{"compound": "originally bare (1-102) face of alpha-Al2O3 after uptake of 6.6 HBr molecules per square nanometer", "system": "removal of one surface atom as AlBr3(g), 1.22 nm² cell", "method": "r2SCAN+rVV10", "remark": "not checked against measurements; a rebuilt layer, which a real surface needn't reach; an upper bound", "lowest-energy removal cost among the sites examined, any ligands taken off the surface [eV]": 3.17}
{"compound": "initially unpassivated GaAs(110) with fluorine adsorbed to an areal density of 3.0 atoms/nm²", "system": "removal of one surface atom as GaF3(g), 1.35 nm² cell", "method": "RPBE//r2SCAN+rVV10", "remark": "not checked against measurements; a rebuilt layer, which a real surface needn't reach; an upper bound", "lowest-energy removal cost among the sites examined, any ligands taken off the surface [eV]": 3.58}
{"compound": "Ge(110):H with one H on every top-layer Ge atom, after uptake of 1.5 HCl per nm²", "system": "removal of one surface atom as GeH3(g), 1.36 nm² cell", "method": "rev-vdW-DF2//r2SCAN+rVV10", "remark": "not checked against measurements; a rebuilt layer, which a real surface needn't reach; an upper bound", "lowest-energy removal cost among the sites examined, any ligands taken off the surface [eV]": 2.69}
{"compound": "Si(111), each top Si atom capped by one F, after adsorption of 5.2 F nm⁻²", "system": "removal of one surface atom as SiF4(g), 1.15 nm² cell", "method": "r2SCAN+rVV10", "remark": "not checked against measurements; a rebuilt layer, which a real surface needn't reach; an upper bound", "lowest-energy removal cost among the sites examined, any ligands taken off the surface [eV]": 2.00}
{"compound": "tetragonal SrTiO3(001) with TiO2 termination, initially bare, after uptake of 5.0 HF/nm²", "system": "removal of one surface atom as SrF2(g), 1.21 nm² cell", "method": "HSE06//r2SCAN+rVV10", "remark": "not checked against measurements; a rebuilt layer, which a real surface needn't reach; an upper bound", "lowest-energy removal cost among the sites examined, any ligands taken off the surface [eV]": 4.71}
{"compound": "β-Si3N4(0001) surface bearing 6.0 NH2 and 6.0 NH per nm², with 0.7 HF per nm² adsorbed", "system": "removal of one surface atom as NH3(g), 1.50 nm² cell", "method": "RPBE//r2SCAN+rVV10", "remark": "not checked against measurements; an upper bound", "lowest-energy removal cost among the sites examined, any ligands taken off the surface [eV]": -0.03}
{"compound": "initially unpassivated In0.5Ga0.5As(110) with chlorine adsorbed to an areal density of 11.0 atoms/nm²", "system": "removal of one surface atom as AsCl3(g), 1.46 nm² cell", "method": "r2SCAN+rVV10", "remark": "not checked against measurements; a rebuilt layer, which a real surface needn't reach; an upper bound; the alloy is an ordered stand-in", "lowest-energy removal cost among the sites examined, any ligands taken off the surface [eV]": 2.39}